formula, space group, case, functional, remark, result
BaSrRu2O6, Imm2, -, GGA-PBEsol, -, distance from oxygen to the furthest atom in its first coordination sphere 1.994 Å
zinc metagermanate, C2/c, uniaxially strained by +2.4% along [001], GGA-PBE, -, distance from oxygen to the furthest atom in its first coordination sphere 2.101 Å; mean strain normal to the load axis 0.006 %
HfTi2VO8, Pm, -, r²SCAN, -, distance from oxygen to the furthest atom in its first coordination sphere 2.110 Å
In2GeSiO7, Cm, +1.6% biaxial strain in the (001) plane, GGA-PBEsol, -, distance from oxygen to the furthest atom in its first coordination sphere 1.760 Å; strain along the (001) plane normal -1.667 %
ordered Sn0.5Si0.5O2, C2221, biaxially strained by -1% in the (001) plane, GGA-PBEsol, -, distance from oxygen to the furthest atom in its first coordination sphere 1.646 Å; strain along the (001) plane normal 0.350 %
ordered Si0.5Ge0.5O2, Cmmm, -, GGA-PBEsol, -, distance from oxygen to the furthest atom in its first coordination sphere 1.925 Å
MgZnGeO4, Imma, uniaxially strained by +1% along [100], GGA-PBEsol, -, distance from oxygen to the furthest atom in its first coordination sphere 2.146 Å; mean strain normal to the load axis -0.280 %
Sn2SiGeO8, Immm, -, GGA-PBEsol, -, distance from oxygen to the furthest atom in its first coordination sphere 2.081 Å
monoclinic HfO2, P21/c, -1% biaxial strain in the (001) plane, GGA-PBE, -, distance from oxygen to the furthest atom in its first coordination sphere 2.282 Å; strain along the (001) plane normal 0.933 %
TaVO5, P2/m, biaxially strained by +1% in the (001) plane, GGA-PBEsol, -, distance from oxygen to the furthest atom in its first coordination sphere 1.968 Å; strain along the (001) plane normal -0.432 %
ordered Hf0.5Ti0.5O2, C2/m, biaxially strained by +2% in the (010) plane, GGA-PBE, -, distance from oxygen to the furthest atom in its first coordination sphere 2.173 Å; strain along the (010) plane normal -1.681 %
TaNbO5, Pmm2, +1% uniaxial strain along [001], GGA-PBE, -, distance from oxygen to the furthest atom in its first coordination sphere 2.222 Å; mean strain normal to the load axis -0.356 %
LiGaSiO4, C2/m, pressure: 8 GPa, GGA-PBEsol, -, distance from oxygen to the furthest atom in its first coordination sphere 1.681 Å; volumetric strain -5.084 %
ordered Hf0.5Zr0.5O2, Cmmm, -, GGA-PBEsol, -, distance from oxygen to the furthest atom in its first coordination sphere 2.100 Å
σ-nickel diphosphate, -, biaxially strained by +1% in the (001) plane, GGA-PBEsol, not the ground state, distance from oxygen to the furthest atom in its first coordination sphere 1.566 Å; strain along the (001) plane normal -1.009 %
disodium selenate, Fddd, uniaxially strained by +0.8% along [001], GGA-PBE, -, distance from oxygen to the furthest atom in its first coordination sphere 1.676 Å; mean strain normal to the load axis -0.193 %
monoclinic InGaO3, C2/m, biaxially strained by +3% in the (001) plane, GGA-PBEsol, -, distance from oxygen to the furthest atom in its first coordination sphere 1.903 Å; strain along the (001) plane normal -1.904 %
CaZn3O4, Amm2, -2% biaxial strain in the (010) plane, r²SCAN, -, distance from oxygen to the furthest atom in its first coordination sphere 2.242 Å; strain along the (010) plane normal 2.250 %
ordered Ta0.5Nb0.5O2, Cmmm, pressure: 12 GPa, GGA-PBEsol, -, distance from oxygen to the furthest atom in its first coordination sphere 2.046 Å; volumetric strain -4.100 %
GeSiN2O, Cm, biaxially strained by -1.5% in the (001) plane, GGA-PBE, -, distance from oxygen to the furthest atom in its first coordination sphere 1.772 Å; strain along the (001) plane normal 0.358 %
Hf3WO8, Pmmm, biaxially strained by +3% in the (001) plane, GGA-PBEsol, -, distance from oxygen to the furthest atom in its first coordination sphere 2.703 Å; strain along the (001) plane normal -2.941 %
BeCo2O3, Imm2, -2% biaxial strain in the (001) plane, GGA-PBE, -, distance from oxygen to the furthest atom in its first coordination sphere 1.694 Å; strain along the (001) plane normal 2.778 %
As4SeO, Pc, pressure: 2 GPa, rev-vdW-DF2, -, distance from oxygen to the furthest atom in its first coordination sphere 1.731 Å; volumetric strain -4.742 %
MgCd2Zn3O6, Cm, pressure: 15 GPa, r²SCAN, -, distance from oxygen to the furthest atom in its first coordination sphere 2.164 Å; volumetric strain -9.232 %